Simulation summary

| formula | space group | method | energy above hull (E_hull) [meV atom⁻¹] | cohesive energy per atom [eV per atom] | mass density [g/cm3] |
|---|---|---|---|---|---|
| Na3MoN3 | No. 9 | r2SCAN | 0.0 | 3.86 | 3.26 |
| GaAlSe3 | No. 9 | r2SCAN+rVV10 | 5 | 3.82 | 4.50 |